1. [Ga(CH₂N₅)(CH₃N₅)(OH)₂(H₂O)] dissolved in water, trigonal bipyramidal, singlet, ligand bound by 2 ring N, protonated at ring N; ligand, in any protonation state: 5-aminotetrazolate: B3LYP-D4/C-PCM with no outer waters maximum harmonic vibrational wavenumber 3826 1/cm
2. aqueous [In(C2HO4)(H2O)5]²⁺, octahedral, singlet, ligand bound by 1 carboxyl O, protonated at carboxyl O; ligand, in any protonation state: oxalate: B3LYP-D4/C-PCM with no outer waters maximum harmonic vibrational wavenumber 3794 1/cm
3. [In(C₅H₈NO₂)(H₂O)₄]²⁺(aq), octahedral, singlet, ligand bound by 1 amine N and 1 carboxyl O; ligand, in any protonation state: L-prolinate: B3LYP-D4/C-PCM with no outer waters maximum harmonic vibrational wavenumber 3800 1/cm
4. [TiO(C₆H₄NO₂)(OH)₃]2- (solvent: water), distorted octahedral, singlet, ligand bound by 1 carboxyl O and 1 ring N; ligand, in any protonation state: picolinate: B3LYP-D4/C-PCM with no outer waters maximum harmonic vibrational wavenumber 3821 1/cm
5. [Co(C₃H₄N₂)(OH)(H₂O)₄]²⁺(aq), octahedral, singlet, ligand bound by 1 ring N, protonated at ring N; ligand, in any protonation state: imidazole: B3LYP-D4/C-PCM with no outer waters maximum harmonic vibrational wavenumber 3794 1/cm
6. aqueous [Al(C3H2O4)3]³⁻, octahedral, singlet, ligand bound by 6 carboxyl O; ligand, in any protonation state: malonate: B3LYP-D4/C-PCM with no outer waters maximum harmonic vibrational wavenumber 3156 1/cm
7. [TiO(C₉H₆NO)(OH)₃]2- (solvent: water), distorted octahedral, singlet, ligand bound by 1 phenolic O and 1 ring N; ligand, in any protonation state: 8-hydroxyquinolinate: B3LYP-D4/C-PCM with no outer waters maximum harmonic vibrational wavenumber 3816 1/cm
8. [MnBr(H₂O)₅]+ in water, spin-5/2 octahedral complex: B3LYP-D4/C-PCM with no outer waters maximum harmonic vibrational wavenumber 3833 1/cm
9. aqueous [LaCl2(OH)(H2O)4], distorted pentagonal bipyramidal, singlet: B3LYP-D4/C-PCM with no outer waters maximum harmonic vibrational wavenumber 3872 1/cm
10. aqueous [Sr(C4H5O6)(H2O)7]⁺, dodecahedral, singlet, ligand bound by 1 carboxyl O, protonated at alcohol O ×2 and carboxyl O; ligand, in any protonation state: L-tartrate: B3LYP-D4/C-PCM with no outer waters maximum harmonic vibrational wavenumber 3854 1/cm
11. [Ca(C₂H₃O₂)(OH)(H₂O)₄] dissolved in water, distorted capped octahedral, singlet, ligand bound by 2 carboxyl O; ligand, in any protonation state: acetate: B3LYP-D4/C-PCM with no outer waters maximum harmonic vibrational wavenumber 3855 1/cm
12. aqueous [Mg(C10H12N2O8)(H2O)]²⁻, distorted octahedral, singlet, ligand bound by 2 amine N and 3 carboxyl O; ligand, in any protonation state: ethylenediaminetetraacetate: B3LYP-D4/C-PCM with no outer waters maximum harmonic vibrational wavenumber 3813 1/cm
13. aqueous [Fe(C3H3O4)(H2O)5]⁺, octahedral, quintet, ligand bound by 1 carboxyl O, protonated at carboxyl O; ligand, in any protonation state: malonate: B3LYP-D4/C-PCM with no outer waters maximum harmonic vibrational wavenumber 3832 1/cm
14. [Ag(C₂H₃O₂)(OH)]- (solvent: water), linear, singlet, ligand bound by 1 carboxyl O; ligand, in any protonation state: acetate: B3LYP-D4/C-PCM with no outer waters maximum harmonic vibrational wavenumber 3800 1/cm
15. [RuO₂(C₂H₃O₂)(OH)(H₂O)] dissolved in water, trigonal bipyramidal, triplet, ligand bound by 1 carboxyl O; ligand, in any protonation state: acetate: B3LYP-D4/C-PCM with no outer waters maximum harmonic vibrational wavenumber 3763 1/cm
16. [Ir(C₃H₄N₂)(OH)(H₂O)₄]²⁺(aq), octahedral, singlet, ligand bound by 1 ring N, protonated at ring N; ligand, in any protonation state: imidazole: B3LYP-D4/C-PCM with no outer waters maximum harmonic vibrational wavenumber 3784 1/cm